Y3Ca3P3Te2S (Cm) by DFT (LDA) → mixing energy relative to CaYPTe and CaYPS in the R3m structure 24.07 meV atom⁻¹